First-principles data

We ran r2SCAN+rVV10 on a (110)-oriented BaTiO<sub>3</sub>/BaSnO<sub>3</sub> perovskite superlattice (1 and 1 cation planes in turn, stress-free) (remark: not checked against measurements) and found that its E<sub>form</sub> from 0.5 perovskite-type BaTiO<sub>3</sub> and 0.5 perovskite-type BaSnO<sub>3</sub> is -19.0 meV per formula unit.